First-principles data

Task: estimate the HSE06 result for Nd2C2S in C2/c.
Answer: volume 19.3 Å^3/atom

Q: What does r2SCAN+D4 give for the titanium trisulfide (201) surface in P2₁/m?
A: The γ_surf is 0.30 J/m2.

Task: estimate the Boltzmann equation in r2SCAN+U result for MgCr2O4 in Fd-3m.
Answer: mean relative phonon linewidth at 300 K (r2SCAN+U) 0.4 %

Task: estimate the r2SCANh result for lithium bismuthate in Pccn.
Answer: calculated minimum vertical gap between the valence and conduction bands 1.53 eV, calculated band gap in the presence of spin-orbit coupling 1.57 eV, ρ_calc 7.58 g/cm3 and E_compound − E_competing phases 2 meV per atom
In the lab, it shows an optical gap of 1.63 eV (diffuse reflectance) and an optical gap of 1.8 eV (diffuse reflectance).

Task: estimate the Boltzmann equation in r2SCAN+rVV10 result for RaCaMgAs₂ in Cmc2₁.
Answer: relative coherence contribution to the lattice thermal conductivity at 300 K (BTE, r2SCAN) 3.95 %, ratio of largest to smallest principal lattice thermal conductivity at 300 K from the phonon Boltzmann equation at the r²SCAN level 1.45, minimum over directions of the lattice thermal conductivity κl at 300 K from r2SCAN Boltzmann transport 1.56 W m⁻¹ K⁻¹, mean relative phonon linewidth at 300 K (BTE, r2SCAN) 1.74 % and average lattice thermal conductivity at 300 K (r2SCAN+rVV10) 1.88 W m⁻¹ K⁻¹

Task: estimate the phonons alone in r2SCAN, at 300 K result for Sc₄AsS₃ in R3̄m (spin-orbit: if heavy).
Answer: resistivity due to electron-phonon scattering at 300 K 31.76 μΩ-cm and conduction-electron mean free path at 300 K calculated with r2SCAN plus any correction for spin-orbit interaction 4.6 nm

Q: What does r²SCAN give for NaTbO₂ in I4₁/amd (remark: 4f moments left out)?
A: The net spin moment is 0.00 μB per atom.

Q: What does r2SCAN+rVV10 give for calcium peroxide in I4/mmm?
A: The formation energy per atom is -2.15 eV/atom.
As measured, it has a formation enthalpy of -157.5 kcal/mol.

Task: estimate the PBEsol result for Sc₃MgAg₄ in P4/mmm.
Answer: formation energy per atom -0.29 eV/atom

Task: estimate the r²SCAN result for Ir₃Zn in P6₃/mmc.
Answer: volume 14.1 Å^3/atom

Task: estimate the optB86b-vdW result for beta-gallium(II) sulfide.
Answer: formation energy per atom -0.68 eV/atom
Experimentally, it has a formation enthalpy of -209.3 kJ/mol (298 K).

Q: What does r²SCAN give for ordered CdTe₀.₈S₀.₂ in R3m?
A: The net spin moment is 0.00 μB per atom.

Task: estimate the HSE06 result for Ca2OS in Pmmn.
Answer: calculated band gap 3.57 eV

Q: What does Boltzmann equation in r2SCAN+rVV10, with As's mass set to 31 give for Cd₂Sn₂AsP₃ in C2 (temperature: 300, mass of: As, mass: 31.0)?
A: The wave-like tunneling fraction of the lattice thermal conductivity at 300 K from the Boltzmann transport equation in r2SCAN with the mass of one element altered is 0.44 %, the Γ_4ph/Γ_total of heat-carrying phonons at 300 K (r2SCAN, BTE, mass of one element changed) is 20.2 %, the phonon mean free path at 50% cumulative lattice thermal conductivity at 300 K (BTE, r2SCAN, one element's mass changed) is 260.7 nm, the κL along a at 300 K (BTE, r2SCAN, one element's mass modified) is 13.72 W m⁻¹ K⁻¹, the b-axis lattice thermal conductivity at 300 K (BTE, r2SCAN) with the atomic mass of one element changed is 12.44 W m⁻¹ K⁻¹ and the phonon thermal conductivity in the c direction at 300 K from the BTE with r2SCAN force constants and one element assigned a different mass is 13.41 W m⁻¹ K⁻¹.

Task: estimate the rev-vdW-DF2 result for Ba₃InN in Imma.
Answer: volume 33.8 Å^3/atom

Q: What does r²SCAN give for the (11-1) surface of Na2MgHf(PO4)2(SO4) in Cc?
A: The γ_surf is 0.64 J/m2.

Q: What does r²SCAN give for La₄Cu₃Bi₈ in P4̄m2?
A: The shear modulus is 27 GPa and the elastic modulus is 71 GPa.

Q: What does r²SCAN give for Ca₂LaAgF₈ in I4/mmm?
A: The high-frequency dielectric constant is 2.43.

Q: What does r²SCAN give for Y2CoAl8 in P4/mmm?
A: The shear modulus is 76 GPa and the elastic modulus is 179 GPa.

Task: estimate the AMSET without the carriers' screening of phonons (r2SCAN's bands fitted to HSE06's, with spin-orbit coupling) result for Nb₂Pd₃Se₈ in Pbam.
Answer: hole mobility at 300 K (AMSET) 37 cm² V⁻¹ s⁻¹, maximum p-type power factor at 300 K from AMSET 14.2 μW/(cm K²), Seebeck coefficient calculated with AMSET at 300 K and a hole concentration of 10¹⁹ cm⁻³ 419 μV/K, maximum p-type thermoelectric figure of merit at 300 K (assumed κL) 0.36, second-best-axis μp at 300 K computed with AMSET 36 cm² V⁻¹ s⁻¹ and hole POP scattering rate at 300 K (undoped crystal) 26.6 per ps

Task: estimate the r²SCAN result for BiAlTeO₆ in P312.
Answer: shear modulus 77 GPa and elastic modulus 199 GPa

Q: What does HSE06 give for RbLiBeTe2 in Cmme?
A: The calculated minimum vertical gap between the valence and conduction bands is 3.24 eV.

Task: estimate the Boltzmann equation in r2SCAN+rVV10 result for CuAlP₂Se₆ in R3.
Answer: relative coherence contribution to the lattice thermal conductivity at 300 K (BTE, r2SCAN) 4.46 %, ratio of largest to smallest principal lattice thermal conductivity at 300 K from the phonon Boltzmann equation at the r²SCAN level 3.99, minimum over directions of the lattice thermal conductivity (LTC) at 300 K using r²SCAN with a dispersion correction 0.69 W m⁻¹ K⁻¹, mean relative phonon linewidth at 300 K (dispersion-corrected r2SCAN) 2.5 % and isotropic average of the lattice thermal conductivity tensor at 300 K (Boltzmann transport, r2SCAN meta-GGA) 2.06 W m⁻¹ K⁻¹

Task: estimate the r2SCAN+rVV10 result for HfBeBi in P4/nmm.
Answer: net spin moment 0.00 μB per atom